Crystal  Symmetry  Functional  Reflectance at a wavelength of 450 nm [%]  Reflectance at a wavelength of 550 nm [%]  Reflectance at a wavelength of 633 nm [%]  Reflectance at a wavelength of 650 nm [%]
Ta2CAs  R3m  r²SCAN  47  46  44  44
Ga3Fe3Mn2  Pmmm  r²SCAN  50  54  54  54
GaAuYLa  F-43m  r²SCAN  57  57  51  51
Ir4RhMo  Cmmm  r²SCAN  70  71  72  73
PtNiGe2  Pmc2_1  r²SCAN  48  54  56  55
InZnAu2Sr  I-4m2  r²SCAN  63  69  71  70
La3Ir3Ga  Cmcm  r²SCAN  49  49  51  52
Ca2Ag5Zn2  P4/mmm  r²SCAN  76  78  82  83